DFT results

Crystal; Space group; System; Theory; Remark; Result
(CH3)3CNH2 adsorbed on Ir(111) with a precoverage of 7.8 NH nm⁻²; -; surface cell area 1.03 nm²; rev-vdW-DF2; the layer has a lower arrangement that the search missed; "net Bader charge on the adsorbate 0.00 e; work function change on adsorption -0.38 eV; highest harmonic wavenumber of the adsorbate 3421 cm-1"
the reaction SiBr3I* → SiBr2I* + Br* on Si-terminated HfSi(210) (axes b < c < a); -; -; harmonic transition-state theory on rev-vdW-DF2; "this method missed its lab check on barriers; an adsorbate has partly split; a pose with a barely broken bond is lower; a lower path, on which other bonds change too, may exist; the barrier may be too low, as DFT didn't follow the whole path; it probably has a faster way to split"; "log10 of the forward rate constant in s⁻¹ (200 °C) 9.6; log10 of the forward rate constant in s⁻¹ (300 °C) 10.0; log10 of the forward rate constant in s⁻¹ (400 °C) 10.2"
hafnium mononitride (HfN); Fm-3m; isolated [100] wire in vacuum, 1.02 nm in diameter,, 32 atoms/cell, cell formula Hf16N16; RPBE on rescaled r²SCAN geometries; not checked against measurements; "excess energy over the bulk crystal (0 K) 0.472 eV/atom; excess energy per nominal surface area (0 K) 1.65 J/m²"
dimerized Ge(100)-(2×1), θ(H) = 1 ML, one H on every dimer atom; -; reaction Ge-H* + ZrCl4 → Ge-Cl* + ZrHCl3 (ligand's swap with surface hydrogen), 1.28 nm² surface cell; HSE06-D3(BJ)//r²SCAN+rVV10; not checked against measurements; "adsorption energy before reaction (negative if bound) -0.81 eV; reaction energy (from the separated reactants to the separated products) 1.27 eV; reaction energy (from the separated reactants to the adsorbed products, before desorption) 0.25 eV; desorption energy of the gaseous product 1.02 eV"